Computed values

the dissociation of adsorbed SiCl₂(CH₃)₂ into adsorbed SiCl(CH₃)₂ and Cl on Ir(111) was studied in optB88-vdW//rev-vdW-DF2 (remark: not checked against measurements), where its reaction energy (each species adsorbed separately) equals -1.07 eV.
the reaction Mo(HF)(NH)* → Mo(NH)* + HF* on Mo/N-terminated β-Mo2N(001) was studied in optB88-vdW//rev-vdW-DF2 (remark: this method puts whole depositions too far uphill; the program warned about an electronic state), where its reaction energy (each species adsorbed separately) equals 0.23 eV.
Within r2SCAN+rVV10//rev-vdW-DF2, the reaction TiF2* → TiF* + F* on Si-terminated C49-TiSi2(021) (axes a < c < b) (remark: this method puts whole depositions too far uphill; the surface itself rearranges) is found to have a reaction energy (each species adsorbed separately) of -0.05 eV.
Within optB88-vdW//rev-vdW-DF2, SiClOC(CH₃)(CHC(CH₃)(O))* → acac* + SiCl* on Ni/Si-terminated NiSi(111) (acac: acetylacetonate) (remark: not checked against measurements) is found to have a reaction energy (each species adsorbed separately) of -0.43 eV.
the reaction MoF6* + Si* → MoF5* + SiF* on Si-terminated Mo3Si(110) was studied in RPBE//rev-vdW-DF2 (remark: this method puts whole depositions too far uphill), where its reaction energy (each species adsorbed separately) equals -0.75 eV.
Within rev-vdW-DF2, c-[CCHCHCHCHCH]* + O* → c-[CCCHCHCHCH]* + OH* on Mo(110) (remark: not checked against measurements) is found to have a reaction energy (each species adsorbed separately) of 0.79 eV.
Within rev-vdW-DF2, the reaction SiO* → O* + Si* on Rh(211) (remark: not checked against measurements) is found to have a reaction energy (each species adsorbed separately) of 0.25 eV.
Within rev-vdW-DF2, iodine transfer from adsorbed MoOI₂ to the Si-terminated (10-11) surface of hexagonal MoSi₂ to form adsorbed MoOI (remark: this method puts whole depositions too far uphill; the surface itself rearranges) is found to have a reaction energy (each species adsorbed separately) of -0.07 eV.
the dissociation of adsorbed CH₃NC(CH₃)NC into adsorbed CH₂NC(CH₃)NC and H on Ru(10-15) was studied in rev-vdW-DF2 (remark: not checked against measurements), where its reaction energy (each species adsorbed separately) equals -0.40 eV.
Within RPBE//r2SCAN+rVV10, the etch step (*O)2Si(CH3)2 + HF(g) + H2O(g) → (*O)2SiF(CH3) + CH4(g) + H2O(g) (HF replacing CH3, with H2O as the proton's relay) on a-SiO₂ with Si-CH₃ species at an areal density of 4.1 nm⁻² (Si center, neighbors before reaction O (1.64 Å), O (1.65 Å), C (1.84 Å) and C (1.85 Å), scission of the 1.85 Å bond, 1.45 nm² cell) (remark: not checked against measurements; may include the release of crowding strain; one patch of a glass that a learned potential made; one site of one small amorphous model) is found to have a reaction energy (from the separated reactants to the separated products) of -1.68 eV and a reaction energy (from the separated reactants to the adsorbed products, before desorption) of -1.50 eV.
Within RPBE//rev-vdW-DF2, the reaction Ti(N(CH3)2)3(NH2)(Cp)* + H* → Ti(N(CH3)2)2(NH2)(Cp)* + HN(CH3)2* on N/Ti-terminated TiN(100) (remark: this method puts whole depositions too far uphill) is found to have a reaction energy (each species adsorbed separately) of -1.67 eV.
Within rev-vdW-DF2, the cleavage of adsorbed Si₂Cl₆ into 2 surface-bound SiCl₃ fragments on the Si-terminated (210) facet of TiSi (unit cell with b < c < a) (remark: not checked against measurements) is found to have a reaction energy (each species adsorbed separately) of -2.28 eV.
The reaction Si(OH)(OtBu)3 → C12H27O4Si* + H* (by O-H scission, opening one of the surface's Si-N bonds; Si(OH)(OtBu)3 = tris(tert-butoxy)(hydroxy)silane) on amorphous Si3N4 with 4.3 NH2 and 4.3 NH per nm² (1.16 nm² cell) was studied in HSE06-D3(BJ)//r2SCAN+rVV10 (remark: not checked against measurements; its edge-sharing tetrahedra may be unusually reactive; one patch of a glass that a learned potential made; the slab has a lower form), where its reaction energy (from the separated reactants to the adsorbed products, with the surface annealed) equals -1.88 eV.
the surface reaction CH₂CO* + O* ⟶ CHCO* + OH* on the Co(0001) slab was studied in RPBE//rev-vdW-DF2 (remark: not checked against measurements), where its reaction energy (each species adsorbed separately) equals -0.22 eV.
The reaction Cl* + H* → HCl(g) (recombinative desorption) with one atom from each of two neighbouring top atoms that aren't dimerised (SiH-Cl and SiH-H) on otherwise H-covered Si(001)-2×1, strained by +1.5% in its plane (2.44 nm² cell) was studied in RPBE//r2SCAN+rVV10 (remark: not checked against measurements), where its reaction energy (to the separated products) equals 0.47 eV, its reaction energy (to the adsorbed products, before desorption) equals 0.55 eV and its desorption energy of the gaseous product equals -0.07 eV.
The reaction Ru(EtCp)2 → C14H17Ru* + H* (by C-H scission; Ru(EtCp)2 = bis(ethylcyclopentadienyl)ruthenium) at a full inhibitor layer of butanethiol (bound by BuSH → C4H9* + S* + ½ H2; 2.7 per nm²), less one molecule per cell, on pristine W(110) (1.48 nm² of surface per supercell) was studied in r2SCAN+rVV10 (remark: not checked against measurements; a spectator ligand has slipped on or left its metal; no path to this product was searched), where its reaction energy (from the separated reactants to the adsorbed products) equals -1.89 eV.
Within optB88-vdW//rev-vdW-DF2, the surface reaction TiF* → Ti* + F* on the Si/Ti-terminated Ti₅Si₃(0001) surface (remark: this method puts whole depositions too far uphill; the program warned about an electronic state) is found to have a reaction energy (each species adsorbed separately) of -0.29 eV.
the elementary step AlH(CH₃)₂F* → AlH(CH₃)₂* + F* at the Al/Rh-terminated (110) surface of RhAl was studied in r2SCAN+rVV10//rev-vdW-DF2 (remark: this method puts whole depositions too far uphill; a pose with a barely broken bond is lower; a bond is so stretched that an adsorbate may be little more than its pieces), where its reaction energy (each species adsorbed separately) equals 0.52 eV.
The reaction Si-O + HF → Si-F + H-O of one molecule with one Si-O bond in a-MgSiO₃ (lowest of all such bonds tested) was studied in rev-vdW-DF2 on r2SCAN+rVV10 geometries (remark: the same calculation in r2SCAN+rVV10 missed its lab check on reaction energies; a learned potential made the glass; the search is unsure in glasses with a metal), where its reaction energy (from the free gas and the empty glass, negative if favourable) equals -1.20 eV.
*CH₃CH → *CH₂CH + *H on Mo₅Si₃(110) (Si-terminated) was studied in r2SCAN+rVV10//rev-vdW-DF2 (remark: not checked against measurements), where its reaction energy (each species adsorbed separately) equals -0.03 eV.
The reaction NH3(g) → NH2* + H* (dissociative adsorption; NH2 goes to the Ga atom and H to the N atom) at two bonded surface atoms (bare Ga and bare N) on clean (10-10) face of Al₀.₅Ga₀.₅N (slab model with a 1.27 nm² lateral cell) was studied in ωB97M-V//r2SCAN+rVV10 (remark: not checked against measurements; one random arrangement of the alloy), where its reaction energy (from the separated reactants to the product) equals -2.12 eV.
the dissociation of adsorbed CH₃NCH₂ into adsorbed CH₃NCH and H on Cu(111) was studied in rev-vdW-DF2 (remark: not checked against measurements), where its reaction energy (each species adsorbed separately) equals 0.37 eV.
the reaction Al(C2H5)2Cl* → Al(C2H5)2* + Cl* on Al-terminated θ-CuAl2(001) was studied in r2SCAN+rVV10//rev-vdW-DF2 (remark: this method puts whole depositions too far uphill), where its reaction energy (each species adsorbed separately) equals 0.29 eV.
the reaction Al(CH3CH(CH2)CH3)Br2* → Al(CH3CH(CH2)CH3)Br* + Br* on Al-terminated γ-TiAl(110) was studied in RPBE//rev-vdW-DF2 (remark: this method puts whole depositions too far uphill), where its reaction energy (each species adsorbed separately) equals 0.01 eV.
the reaction Ni(dmap)2* → Ni(CH3N(CH2)CH2CH(CH3)O)(dmap)* + H* on Ni-terminated δ-Ni2Si(100) (axes b < a < c) (dmap: 1-dimethylamino-2-propoxide) was studied in r2SCAN+rVV10//rev-vdW-DF2 (remark: this method puts whole depositions too far uphill), where its reaction energy (each species adsorbed separately) equals -0.54 eV.
the reaction Ni(tmeda)Cl* + AlH(CH3)2Cl* → Ni(tmeda)(CH3)Cl* + AlH(CH3)Cl* on Al/Ni-terminated NiAl(110) (tmeda: tetramethylethylenediamine) was studied in RPBE//rev-vdW-DF2 (remark: this method puts whole depositions too far uphill; a bond is so stretched that an adsorbate may be little more than its pieces), where its reaction energy (each species adsorbed separately) equals 0.12 eV.
*CH₃NCH₂ → *CH₃NCH + *H on Al₃Ti(110) (Al-terminated) was studied in r2SCAN+rVV10//rev-vdW-DF2 (remark: not checked against measurements), where its reaction energy (each species adsorbed separately) equals 0.17 eV.